Compound & Symmetry & Case & Theory & p-type Seebeck coefficient S (CRTA, p = 10²⁰ cm⁻³, T = 300 K) [μV K⁻¹] & Conductivity effective mass at a hole concentration of 10²⁰ cm⁻³ and 300 K [m_e] & N$_{v}$*K* for holes (p = 10²⁰ cm⁻³, T = 300 K) & Maximum p-type power factor at 300 K (τ = 10 fs) [μW/(cm K²)] & p-type PF_max (best axis, 300 K, τ = 10 fs) [μW/(cm K²)] & Thermoelectric power factor (PF) anisotropy ratio, best/worst axis, with hole doping optimised for the best axis (T = 300 K) \\
\hline
HfAl4C4 & P-3m1 & temperature: 300, bands: hse06, doping: 20 & Boltzmann transport at a constant relaxation time (r2SCAN's bands fitted to HSE06's, with spin-orbit coupling) & 236 & 1.46 & 2.7 & 14.0 & 15.9 & 1.6 \\